Computed values

Calculations on one Al atom dissolved in the fluorosilicate dielectric (SiOF) with 7% F (q = +2 e, Fermi level in mid-gap, arithmetic mean over the global-minimum sites of the cells) with DD-PBE0 on r2SCAN geometries (remark: not checked against measurements; the glass is a bond-switching model) yield a solution energy relative to a free Al atom of -1.42 eV.